r2SCAN+rVV10 predicts that RbS [#71] has a net moment of 0.0 μB per atom.
r2SCAN predicts that Ba2MgSi2O7 [P-421m] has a net moment of 0.0 μB per atom.
r2SCAN predicts that GaV₃Ti₂ [#194] has a net moment of 0.0 μB per atom.
r2SCAN+rVV10 predicts that YbOI [P4/nmm] (remark: the magnetic order is undecided) has a net moment of 0.3 μB per atom.